Q: What does r²SCAN+rVV10 give for a Si atom (in a molecule with no bond to the surface; bonded to N and 3 C) of intact adsorbed SiMe3(NMe2) on am-InGaZnO₄ with a surface OH concentration of 6.9 per nm² (at a coverage of 0.86/nm²) (remark: one small patch, and a learned potential made the glass; the surface is metastable, as it has a lower form)?
A: The bond length Si-N is 1.78 Å, the shortest bond length Si-C is 1.86 Å, the longest bond length Si-C is 1.88 Å and the height above the adsorbate-free surface's top heavy atom is 1.1 Å.